We ran rev-vdW-DF2 on a 5-layer stack of BN in Ab Bc Ca Bc Cb stacking (stacking listed bottom to top, anions in uppercase) (remark: not checked against measurements) and found that its lattice parameter fixed to that of the isolated monolayer is 2.509 Å, its interlayer binding energy Eb per interface is 21.28 meV Å⁻², its electrostatic potential jump from the vacuum below to the vacuum above is 137.0 mV and its out-of-plane dipole moment per unit area P_2D (positive upward) is 1.213 pC/m.
When *CH2CH → *C2H2 + *H on TaSi2(10-12) (Si-terminated) is calculated with rev-vdW-DF2, the TS C···H distance (bond cleavage) is 1.47 Å, the magnitude of the TS imaginary frequency with the slab atoms held fixed is 696 1/cm, the net Bader charge of the adsorbate at the transition state is -1.70 e and the ZPE difference between transition state and initial state is -0.13 eV.
We ran RPBE on B_i at the Σ5 (310)[001] STGB in NiAl (CsCl type) (solute concentration per unit boundary area: 1.29 nm⁻²) (remark: not checked against measurements) and found that its segregation energy from the same sort of site in bulk NiAl (negative if bound) at the most stable site is -3.10 eV.
We ran HSE06 (relaxed in HSE06) + transition-state theory with r²SCAN prefactors on V_O in a-In-Ga-Zn-O (In:Ga:Zn = 3:1:2) (sample #3, 168 atoms) (remark: a learned potential made the glass; not checked against measurements; corrected for the glass's own relaxation) and found that its activation energy Ea for diffusion of the defect with charge +2 between 100 and 400 °C is 1.44 eV and its log D0 (base 10, D0 in cm²/s) from the Arrhenius relation D = D0 exp(-Ea/kT), q = +2, 100 to 400 °C is -1.0.
When the reaction NH2* + H* → NH3(g) (recombinative desorption) at two neighbouring top atoms (Ga-NH2 and Ga-H) on In-substituted GaN(0001) (one In at the closest equivalent top-layer position with no bond to the reaction site, surface otherwise H-covered) (fractional H surface coverage 0.75, slab supercell with 1.05 nm² surface area per side) is calculated with rev-vdW-DF2//r²SCAN+rVV10 (remark: not checked against measurements), the energy of reaction to the separated products is 2.34 eV, the reaction energy to the adsorbed products, before desorption is 0.70 eV and the desorption energy of the volatile product is 1.64 eV.
When the gas-phase reaction GaMe3(NHMe2) → GaMe3 + HNMe2 is calculated with CCSD(T)//PBE0-D3(BJ), the bond dissociation enthalpy (BDE) at 298 K is 90.8 kJ mol⁻¹.
We ran optB88-vdW//rev-vdW-DF2 on the reaction SiCl* + H* → HCl* + Si* on Si-terminated tetragonal MoSi2(112) precovered with 14.5 O per nm² (slab area 1.24 × 10⁻¹⁴ cm² per cell) (remark: the same calculation in rev-vdW-DF2 missed its lab check on clean surfaces' barriers; the layer has a lower arrangement that the search missed; the barrier may be too high, as the path starts above the reactants' lowest state; the surface itself rearranges; the layer rearranges into a higher form than its reference, and a lower one may exist; may include a further rebuilding of the surface) and found that its coverage-induced shift of the transition-state energy from its clean-surface value, both relative to the gas phase is 2.71 eV.
We ran transition-state theory on r²SCAN+rVV10 (no better than guessing on published processes) on the initial uptake of MoOCl4 after the inhibitor butylphosphonic acid (100 Pa; a full layer wherever it stays) on adsorbate-free TiN(100) paired with non-crystalline SiO2 bearing 4.1 OH per square nanometre (P_prec = 10 Pa) (remark: this method missed its lab check on sticking probabilities; first steps on ideal surfaces, not a film's selectivity; one patch of a glass that a learned potential made; the limits are for a further step that takes 1 s or no time; the slab has a lower form; this approach missed its lab check on selectivity; uptake on SiO2 is rough; uptake on TiN(100) is rough) and found that its lower bound on log10 of the TiN(100):SiO2 uptake-rate ratio at 250 °C is -44.1 and its upper limit of the base-10 logarithm of the uptake rate on TiN(100) relative to SiO2 at 250 °C is 6.7.